Calculated properties

According to PET-OMat-S (machine-learned potential), alpha-lithium nitridoborate (at 15 GPa) (remark: without LO-TO splitting) has a top zone-centre optical mode of 1793 cm-1.